{"compound": "In2Si1.3Ge0.7O7", "space_group": "C2/m", "system": "random alloy", "method": "DFT (r2SCAN)", "volume [Å³ per atom]": 12.3}
{"compound": "brannerite-type MgV₂O₆", "system": "Mg vacancy migration, ion charge: 2, path: the easiest", "method": "HSE06 on a learned potential's paths", "migration barrier [eV]": 1.08}
{"compound": "monoclinic PdSe2O5", "space_group": "C2/c, monoclinic", "system": "Er-on-Pd substitution", "method": "r2SCAN+rVV10 with HSE06 band edges", "remark": "further charges may be stable", "unpaired electrons outside 4f shells (charge +1)": 0.00, "unpaired electrons outside 4f shells (charge 0)": 1}
{"compound": "Ag2GaBSe4", "space_group": "I-4", "system": "(101) surface, ending in Ag over Se and, on the other side, ending in Se over B", "method": "DFT (r2SCAN)", "mean surface energy [J/m²]": 0.28, "mean tensile surface stress averaged over directions [N/m]": 0.3}
{"compound": "BaSnSi3O9", "space_group": "P-6c2", "system": "N on O's site, site 6k at 0.42 0.28 0.25", "method": "r2SCAN with HSE06 band edges", "remark": "further charges may be stable", "transition level above valence band (0/-1) [eV]": 2.67, "transition level below conduction band (0/-1) [eV]": 3.13}
{"compound": "Cd4SeS3", "space_group": "R3m", "system": "interstitial S", "method": "r2SCAN+rVV10 with HSE06 band edges", "unpaired electrons (charge +1)": 1, "unpaired electrons (charge 0)": 0.00}
{"compound": "Ag₂CuTaTe₄", "space_group": "P-42m, #111", "system": "(100) surface plane, a half layer of Ag termination above 2 Te, from the bulk band edges", "method": "r2SCAN+rVV10", "electron affinity [eV]": 3.05}
{"compound": "Na4GeO4", "space_group": "P-1", "system": "Al on Ge's site", "method": "r2SCAN with HSE06 band edges", "remark": "further charges may be stable", "unpaired electrons (charge 0)": 1, "unpaired electrons (charge -1)": 0.00}
{"compound": "AlAs", "system": "Nᵢ diffusion, 1- charge state", "method": "RPA+ on HSE06's orbitals", "migration barrier (in all three dimensions) [eV]": 1.59}
{"compound": "CaV0.375Zr0.625O3", "space_group": "Pnma", "system": "random alloy", "method": "r2SCAN+U", "formation energy [eV per atom]": -3.38}
{"compound": "ordered crystalline InGaZnO₄", "system": "Wᵢ diffusion, 4+ charge state", "method": "DFT (r2SCAN)", "remark": "In r2SCAN a form with the displaced host atom further from the guest, or the host further rearranged, lies up to 0.8 eV below the lowest compact form; this method missed its lab check", "migration barrier (along [0 1 0]) [eV]": 0.97}
{"compound": "BiCo₂BP₂O₁₀", "space_group": "P2₁/m, #11", "system": "(100) surface plane, B (out of BO₂) termination above 2 O, 2 O (out of BO₂) and O", "method": "r2SCAN+U", "filled surface states above valence top [eV]": 0.20, "empty surface states below conduction bottom [eV]": 0.47, "tensile surface stress averaged over directions [N/m]": 0.9}